crystal, case, functional, remark, anharmonicity-corrected wavenumber (Morse model) [cm^-1]
amorphous Si3N4 with 4.3 NH2/nm² and 4.3 NH/nm², "band of the antisymmetric N-H stretch of hydrogen-bonded NH2 bonded to Si (one mode per cell) at the reacting site before the step N-H* + SiMe3(NMe2) → N-SiMe3* + HNMe2, simulation cell of 1.2 nm²", r2SCAN+rVV10, "such values missed their lab check in r2SCAN+rVV10; one small patch, and a learned potential made the glass; rough for a hydrogen-bonded group", 3483
"zinc-blende ZnS(110), with one H2S for each top Zn, a third of them split into SH and H", "band of the S-H stretch of hydrogen-bonded SH2 bonded to Zn (the lower in wavenumber of 2 such; one mode per cell), 1.2 nm² cell", r2SCAN+rVV10, rough for a hydrogen-bonded group, 1879
α-cristobalite SiO2(101) with 4.9 single silanols per nm², "band of the O-H stretch of weakly hydrogen-bonded OH bonded to Si and Y (one mode per cell) at the reacting site after the step Y-O-H* + HfCl4 → Y-O-HfCl3* + HCl (earlier: YCp3 binds at O-H and loses Cp as CpH, then H2O replaces the grafted group's Cp with OH, releasing CpH (twice)), 1.6 nm² cell", r2SCAN+rVV10, "such values missed their lab check in r2SCAN+rVV10; one OH had gained or lost an atom beforehand, which the equation doesn't show; the product may have lower forms; rough for a hydrogen-bonded group", 3419
hydroxylated h-La2O3(0001) slab carrying 10.0 OH groups per nm², "band of the O-H stretch of weakly hydrogen-bonded OH bonded to three La (the higher in wavenumber of 2 such; 2 modes per cell) at the reacting site before the step O-H* + HfCl4 → O-HfCl3* + HCl, simulation cell of 1.2 nm²", r2SCAN+rVV10, such values missed their lab check in r2SCAN+rVV10; one of several forms of this termination; rough for a hydrogen-bonded group, 3591
amorphous InGaZnO4 with 6.9 OH per nm², "band of the O-H stretch of hydrogen-bonded OH bonded to two Zn (one mode per cell) at the reacting site before the step O-H* + O-AlCl2* → (O)2AlCl* + HCl (earlier: AlCl3 monomer binds at O-H and loses Cl as HCl), 1.2 nm² cell", r2SCAN+rVV10, "such values missed their lab check in r2SCAN+rVV10; one small patch, and a learned potential made the glass; other bonds also changed, which the equation doesn't show; rough for a hydrogen-bonded group", 3452